gas-phase dissociation SiMe2(OiPr) → SiMe(OiPr) + CH3 / PBE0-D3(BJ)//ωB97X-D3(BJ) (remark: not checked against measurements) / BDE(0 K): 2.32 eV
a 4-atom Cu cluster on TiN(111), with a full layer of NH in the places of the next N, lowest form found, unreacted with the surface / RPBE (remark: the same calculation in r2SCAN+rVV10 missed its lab check; an idealized termination) / energy gain per atom on clustering of isolated adatoms (positive if clustering is favourable): 0.45 eV / dissociation energy for loss of one atom as an isolated adatom: 0.13 eV / formation energy per metal atom (reference: bulk metal): 1.56 eV / E_bind per atom, free-atom reference (positive = stable): 1.48 eV / energy required to break up into separate 2- and 2-atom clusters on the surface: 0.40 eV
diamond cubic Si (Fd-3m, #227), Sn-vacancy complex (Sn_Si–V_Si), N↑ − N↓ equivalent to 2 μB at q = 0 and 1 μB at q = -1 / DFT (r2SCAN) (remark: it has rearranged away from the named sites; the spin is unsure; this method missed its lab check) / trap level Et − Ev (0/1-): 0.48 eV / trap depth Ec − Et (0/1-): 0.29 eV
*C2H5 + *O → *C2H4 + *OH on Mo(110) / r2SCAN+rVV10//rev-vdW-DF2 (remark: not checked against measurements) / surface reaction energy ΔE, each adsorbate in its own cell: 0.56 eV
protolytic ligand substitution of TaCl5(g) with CH3CH(CH3)OH(g) that produces Ta(CH3CH(CH3)O)Cl4(g) and releases HCl(g) / PW6B95-D3(BJ)//ωB97X-D3(BJ) (remark: the same calculation in ωB97M-V missed its lab check on transition metals' reaction enthalpies) / enthalpy of reaction at 298 K: -38.6 kJ mol⁻¹
gaseous SeO2Cl2⁻, doublet, anion of: dichlorodioxoselenium / ωB97X-D3(BJ) / Se Hirshfeld charge: 0.50 e / Hirshfeld charge per O atom: -0.40 e / Hirshfeld charge per Cl atom: -0.35 e / spin population (Hirshfeld) of the selenium atom: 0.23 / Hirshfeld spin population on each O atom: 0.10 / Hirshfeld spin population on each Cl atom: 0.29
Si3N4 (amorphous, 4.3 F and 4.3 NH per nm² of surface), MoCl5 adsorbed, 10 Pa gas pressure, 1.16 nm² cell / transition-state theory on optB88-vdW//r2SCAN+rVV10 (remark: not checked against measurements; one patch of a glass that a learned potential made; the slab has a lower form) / base-10 logarithm of the equilibrium fractional coverage of the intact adsorbate at 250 °C, without reactions: -4.7
cleavage of the Si–O bond by aqueous H2F3⁻ in the Si(OSiH3)F2-OSiH3 cluster model of SiO2, 3 additional explicit H₂O, etchant at 1 mol L⁻¹, alternative pathway (associative) rather than the lowest found / ωB97M-V/C-PCM//B3LYP-D4 (remark: this method missed its lab check) / ΔG‡(25 °C, largest rise from reactants or any earlier minimum): 45.2 kJ mol⁻¹
hexagonal GaN (P63mc) with Be substituting for 6.25% of the Ga atoms (2.7×10²¹ cm⁻³), neutral dopants in a periodic supercell, undoped r2SCAN lattice parameters, without SOC / HSE06 on r2SCAN geometries (remark: not checked against measurements) / VBM position above EF in the charged, jellium-compensated undoped cell with the same hole count: 0.311 eV
R3m-phase InGaZnO4 doped on the Zn site at Y/(Y + Zn) = 25 at.% (3.1×10²¹ Y atoms/cm³), Ga and Zn on separate crystal planes, periodically arranged neutral dopants, cell fixed to the undoped r2SCAN one, spin-orbit interaction omitted / LAK on r2SCAN geometries (remark: not checked against measurements) / doping-induced conduction band edge shift (aligned at the host cores): 0.030 eV / conduction-band-edge spectral weight after doping: 93 % / projection of the CBM state onto Y: 3.1 %
gas-phase ion-pair formation e⁻ + SiEtF → SiEt⁺ + F⁻ + e⁻ / B2GP-PLYP-D3(BJ)//ωB97X-D3(BJ) (remark: not checked against measurements) / thermochemical threshold at 0 K: 9.66 eV
gaseous carbonyl sulfide (COS), O atom (bonded to C), isolated molecule / PBEsol ΔSCF on r2SCAN+rVV10 geometries / O 1s BE (vs. E_vac, one-point calibration to experiment): 540.42 eV / O 1s BE shift from O with 2 bonded H neighbors in H2O vapor: 0.52 eV
second transition state (TS2) in the mechanism by which HCl cleaves the Si–O bond of Si(OSiH3)(OH)2-OSiH3 (a cluster representing SiO2) in water, 3 further explicit waters, etchant at 1 mol/L, its parts already together, associative path; at this point: Si-O breaks / ωB97M-V/SMD//B3LYP-D4 / Si-O Wiberg bond order (bond to the leaving group): 0.19 / IAO net charge q(Si) of the central atom: 1.76 e / leaving O atom charge (IAO): -0.87 e
SiH2Cl2 on amorphous SiO2 bearing 2.1 nm⁻² –OSi(CH3)3 and 2.1 nm⁻² OH, molecular adsorbate, areal density 0.69 nm⁻² / r2SCAN+rVV10 (remark: distant slab atoms move, so it may depend on the cell's size; one small patch, and a learned potential made the glass; the surface is metastable, as it has a lower form) / Bader charge on the adsorbate (net, positive for electron loss): 0.00 e / change in vacuum level on adsorption: 0.26 eV
NF3 adsorbed on fluorinated wurtzite ZnO(10-10), with 11.9 F per nm², coverage 0.75 per nm², intact / r2SCAN+rVV10 (remark: not checked against measurements; the surface is metastable, as it has a lower form; at best metastable, as a reacted form is lower in r2SCAN+rVV10) / ΔE_ads (negative means binding): -0.36 eV
oxidation of SiH2(GeH3)-GeH3 (cluster representation of SiGe) at its Si–Ge bond by the aqueous H2O2/H3O⁺ system, one-step oxidation mechanism, with 3 additional explicit waters, etchant as a preformed complex at 1 M / ωB97M-V/SMD//B3LYP-D4 (remark: this method missed its lab check; ωB97M-V's barriers for Ge and SiGe are far above those from measured etch rates) / ΔG‡(25 °C, largest rise from reactants or any earlier minimum): 131.4 kJ mol⁻¹ / log10 of the Eyring rate constant per bond (s⁻¹) at 25 °C and 1 M preassociated etchant: -10.2